{"formula": "Nb", "sg": "Im-3m", "case": "Y on Nb's site at the 1/2⟨111⟩ edge dislocation, Burgers vector 1/2⟨111⟩, line along ⟨112⟩, glide plane (110), one defect per 8.0 Å of line", "xc": "DFT-PBEsol", "shortest interatomic distance to Y at the core [Å]": 2.95, "Löwdin atomic charge of Y at the dislocation core [e]": -0.14, "distance of the lowest-energy site from the dislocation core centre [Å]": 1.8, "ΔV/V (Voronoi) of its most favorable site in the clean core [%]": 12.2}